Rh3IrB3 (R-3) | r2SCAN | elastic constant (C11): 333 GPa | elastic constant (C12): 198 GPa | elastic constant (C13): 197 GPa | elastic constant (C33): 358 GPa | elastic constant (C44): 79.7 GPa | elastic constant (C14): 17.7 GPa
TiMoAuAl (No. 47) | r2SCAN | elastic constant (C11): 224 GPa | elastic constant (C12): 163 GPa | elastic constant (C13): 142 GPa | elastic constant (C22): 264 GPa | elastic constant (C23): 111 GPa | elastic constant (C33): 293 GPa
SrAl$_{2}$S$_{4}$ (No. 70) | r2SCAN | elastic constant (C11): 109 GPa | elastic constant (C12): 23.1 GPa | elastic constant (C13): 25.4 GPa | elastic constant (C22): 91.1 GPa | elastic constant (C23): 24.4 GPa | elastic constant (C33): 59.5 GPa
Fr$_{2}$Np$_{2}$O$_{7}$ (No. 12) | r2SCAN | elastic constant (C11): 154 GPa | elastic constant (C12): 67.6 GPa | elastic constant (C13): 25.3 GPa | elastic constant (C22): 113 GPa | elastic constant (C23): 21.7 GPa | elastic constant (C33): 50.4 GPa
Si (No. 17) | r2SCAN | elastic constant (C44): 72.5 GPa | elastic constant (C55): 70.7 GPa | elastic constant (C66): 57.0 GPa
YbMo$_{2}$Al$_{4}$ (No. 139) | r2SCAN | elastic constant (C11): 235 GPa | elastic constant (C12): 93.3 GPa | elastic constant (C13): 67.7 GPa | elastic constant (C33): 272 GPa | elastic constant (C44): 82.4 GPa | elastic constant (C66): 110 GPa
SrCa$_{3}$IrO$_{6}$ (No. 5) | r2SCAN | elastic constant (C44): 29.2 GPa | elastic constant (C55): 69.3 GPa | elastic constant (C66): 60.8 GPa | elastic constant (C15): 22.0 GPa | elastic constant (C25): -8.8 GPa | elastic constant (C35): 21.6 GPa
TiMoCr$_{4}$ (No. 216) | r2SCAN | elastic constant (C11): 321 GPa | elastic constant (C12): 206 GPa | elastic constant (C44): 85.5 GPa
BaMg$_{7}$Al$_{5}$ (No. 44) | r2SCAN | elastic constant (C44): 29.8 GPa | elastic constant (C55): 32.0 GPa | elastic constant (C66): 28.8 GPa
RbBa$_{2}$P$_{5}$O$_{15}$ (No. 7) | r2SCAN | elastic constant (C46): 3.8 GPa
Mg$_{8}$InGa$_{2}$ (No. 12) | r2SCAN | elastic constant (C46): 0.4 GPa
C$_{14}$H$_{4}$S$_{12}$ (No. 2) | r2SCAN+rVV10 | elastic constant (C24): -2.5 GPa | elastic constant (C25): -0.3 GPa | elastic constant (C26): -2.0 GPa | elastic constant (C34): 3.5 GPa | elastic constant (C35): -3.6 GPa | elastic constant (C36): 0.2 GPa